1. an adlayer of NO on Al-terminated Ni2Al3(10-11), 1.21 nm² cell: rev-vdW-DF2 (remark: not checked against measurements; the surface itself rearranges) average binding energy per adsorbate at 9.9 per nm², with negative meaning bound -3.42 eV, average binding energy per adsorbate at 10.8 per nm², with negative meaning bound -3.21 eV
2. adlayer of cod on Al/Cu-terminated θ-CuAl2(101), 1.88 nm² cell, cod: 1,5-cyclooctadiene: RPBE//rev-vdW-DF2 (remark: not checked against measurements; a forced packing, past saturation) average binding energy per adsorbate at 4.3 per nm², with negative meaning bound 2.15 eV
3. MoO3-covered Mo(321), in-plane cell area 1.11 nm²: rev-vdW-DF2 (remark: not checked against measurements; at best metastable in rev-vdW-DF2) average binding energy per adsorbate at 5.4 per nm², with negative meaning bound -6.44 eV
4. (110) facet of RuAl, Al/Ru-terminated, with adsorbed N(CH3)3, in-plane cell area 1.01 nm²: r2SCAN+rVV10//rev-vdW-DF2 (remark: not checked against measurements; at best metastable in rev-vdW-DF2; the slab's lower magnetic state isn't used) average binding energy per adsorbate at 3.0 per nm², with negative meaning bound -0.91 eV, average binding energy per adsorbate at 3.9 per nm², with negative meaning bound -0.70 eV